{"compound": "gaseous iPrCp", "system": "name: isopropylcyclopentadienyl radical", "method": "ωB97M-V without VV10//ωB97X-D3(BJ)", "remark": "not checked against measurements", "mean static electronic polarizability [Å³]": 14.3}